Calculations on O6 Sn1 Sr2 Zr1 (Amm2, no. 38) with rigid-ion Morse (force field) (remark: doubtful) yield a cell volume per atom of 14.0 Å³ per atom.
With DFT (r2SCAN), we obtain for Be2Cr (P63/mmc) (remark: doubtful) a calculated band gap of 0.00 eV.